Calculated properties

1. (10-11) Ti2Pt3Zn2 surface (R-3m, No. 166), 11.2 Å film: DFT (LDA) (remark: doubtful: it includes the strain energy of another functional's geometry) surface energy 2.03 J/m²
2. CrRu3 (P63/mmc), (0001) surface, 4.2 Å film: DFT (r2SCAN) surface energy 2.50 J/m²
3. Pb2CdSSe2 (I4mm), (100) surface, 8.4 Å film: r2SCAN+SOC (remark: doubtful: it includes the strain energy of another functional's geometry) surface energy 0.20 J/m²
4. Nb6VPd (I4/mmm), (100) surface, 9.1 Å film: SG4 (remark: doubtful: it includes the strain energy of another functional's geometry) surface energy 2.41 J/m²
5. (10-10) Pt3GeBi5 surface (P31m, No. 157), 22.7 Å film: PET-OMAD-S (machine-learned potential) surface energy 0.69 J/m²
6. (100) CuZn2Al surface (I4/mmm, No. 139), 7.5 Å film: DFT (PBEsol) surface energy 1.28 J/m²
7. CaCu2Al2 (I4/mmm), (100) surface, 4.1 Å film: DFT (PBEsol) surface energy 1.19 J/m²
8. (100) AuCu3In surface (Imma, No. 74), 8.2 Å film: hybrid DFT (HSE06) (remark: doubtful: it includes the strain energy of another functional's geometry) surface energy 1.11 J/m²